We ran DFT-HSE06 on a single oxygen vacancy flanked by 2 N that substitute for 2 O, near the interface of amorphous HfO2 on amorphous In3GaZn2O8 (distance from interface 1 into the amorphous HfO2: 0.1 Å) (remark: one site in one model; a metastable level; the glass itself may hold the carrier; involves a charge at which two N have bonded as N2 or its anion; the defect moves or rebonds away from this site; an unsure charge correction; this method missed its lab check) and found that its Et − Ev (+5/+4), a-In3GaZn2O8 is 1.69 eV.